DFT results

At the r²SCAN+rVV10 level, CsAuBr4 (#15) shows an Au-site V_zz of 4.47 ×10²¹ V/m² and an Au-site field-gradient asymmetry parameter of 0.56.